* amorphous Al₂O₃ with 7.2 OH per 100 Å² of surface, inhibitor layer of trimethoxy(phenyl)silane (bound by SiPh(OMe)3 + H* → SiC8H11O2* + CH4O), 1.11 nm² cell: r2SCAN+rVV10 (remark: this method missed its lab check on layers' densities and losses; one patch of a glass that a learned potential made; sensitive to the site; the full layer is bonded otherwise than a lone molecule; the slab has a lower form) saturation coverage (until sites run out or further molecules gain over 1.2 eV less than the first) 2.7 molecules per nm²
* amorphous HfO₂ with 6.7 OH per 100 Å² of surface, inhibitor layer of HCOOH (bound by HCOOH + OH* → CHO2* + H2O), 1.19 nm² cell: ωB97M-V//r2SCAN+rVV10 (remark: r2SCAN+rVV10 missed its lab check on layers' densities and losses; one patch of a glass that a learned potential made) saturation coverage (until sites run out or further molecules gain over 1.0 eV less than the first) 6.7 molecules per nm²
* amorphous SiO2 with 4.1 Si-CH3 per nm², inhibitor layer of aniline (bound by aniline → C6H6N* + H*, opening a bond of the surface), 1.45 nm² cell: rev-vdW-DF2//r2SCAN+rVV10 (remark: r2SCAN+rVV10 missed its lab check on layers' densities and losses; one patch of a glass that a learned potential made; sensitive to the site; the slab may have a lower form; this layer may not form) saturation coverage (until sites run out or further molecules gain over 1.2 eV less than the first) 2.8 molecules per nm²
* bare Cu(111), inhibitor layer of N,N-dimethylaniline (bound by PhNMe2 → C8H10N* + ½ H2), 1.48 nm² cell: optB88-vdW//r2SCAN+rVV10 (remark: r2SCAN+rVV10 missed its lab check on layers' densities and losses; the full layer is unfavourable at 200 °C and 100 Pa; this layer may not form) saturation coverage (until sites run out or further molecules gain over 0.5 eV less than the first) 2.7 molecules per nm²